| Formula | Space group | System | Theory | Remark | E_surf [J m-2] |
|---|---|---|---|---|---|
| Rb2LaOsO6 | Fm-3m | (110) surface, 12.1 Å film | MACE-MPA-0 (machine-learned potential) | - | 0.70 |
| LaRhSiN | P4/nmm | (100) surface plane, 7.9 Å thick layer | DFT-r2SCAN | - | 1.60 |
| BaIrAs2 (barium iridium arsenide) | Cmcm | (100) surface plane, 11.5 Å thick layer | vdW-DF2 | doubtful: it includes the strain energy of another functional's geometry | 0.78 |
| V-Ru-Co-Ga compound VRuCoGa | F-43m | (110) surface plane, 8.2 Å thick layer | MACE-MPA-0 (machine-learned potential) | - | 1.96 |
| AuSb (gold antimonide) | R-3m | (11-20) surface plane, 6.1 Å thick layer | rev-vdW-DF2 | doubtful: it includes the strain energy of another functional's geometry | 0.85 |
| V-Co compound V4Co5 | I4/mmm | (100) surface plane, 7.6 Å thick layer | MEAM (force field) | - | 2.41 |
| CaRhNiSi2 (calcium rhodium nickel silicide) | I-4m2 | (100) surface plane, 7.9 Å thick layer | DFT-PBEsol | - | 1.65 |
| La2Mn2O3Se2 | I4/mmm | (100) surface plane, 6.0 Å thick layer | DFT-r2SCAN | not the ground state | 1.03 |
| YScGe2 (yttrium scandium germanide) | Pmc21 | (010) surface plane, 16.7 Å thick layer | r²SCAN+D3(BJ)-ATM | - | 1.72 |
| SrCuMnTe3 (strontium copper manganese telluride) | P21/m | (010) surface plane, 6.2 Å thick layer | DFT-PBEsol | - | 0.46 |
| Mg2Cd3S3Te2 | R3m | (11-20) surface plane, 6.4 Å thick layer | DFT-r2SCAN | - | 0.38 |
| Ti5Te (titanium telluride) | Cmmm | (100) surface plane, 4.0 Å thick layer | r²SCAN+SOC | - | 1.52 |
| CdZn2S3 (cadmium zinc sulfide) | P31m | (10-10) surface plane, 11.7 Å thick layer | DFT-r2SCAN | - | 0.44 |
| Hf2Se3 | P21/m | (110) surface, 12.7 Å film | DFT-HSE06 | doubtful: it includes the strain energy of another functional's geometry | 1.27 |
| Ta-Tc-Ir-Al compound TaTcIrAl | F-43m | (110) surface plane, 10.9 Å thick layer | rev-vdW-DF2 | doubtful: it includes the strain energy of another functional's geometry | 2.93 |
| Mn-Co-Ni compound Mn4Co3Ni | P4/mmm | (110) surface plane, 6.0 Å thick layer | DFT-HSE06 | doubtful: it includes the strain energy of another functional's geometry | 1.37 |